Compound & Case & Theory & Remark & Mo 3d5/2 XPS peak position on a Fermi-referenced binding-energy scale calibrated with one measured line [eV] & XPS chemical shift of Mo 3d5/2 from the substrate component [eV] & Mo 3d5/2 CLS in the initial-state approximation, relative to the substrate peak [eV] & Final-state component of the Mo 3d5/2 CLS (referenced to the substrate line) [eV] \\
\hline
Mo(110) with half a monolayer of O adsorbed at three-fold hollows in a (2×1) pattern & surface Mo atom (bonded to O and 10 Mo, and to N and C of the adsorbate; 1.1 Å below the adsorbate-free surface's top heavy atom) beside reacted imidazole (split into C3H3N2 (on Mo) and H (on Mo)), 0.89 nm⁻² coverage & r²SCAN ΔSCF on r²SCAN+rVV10 geometries & its lab check passed, but had no case like this; other products may be lower & 228.24 & 0.34 & 0.49 & -0.15 \\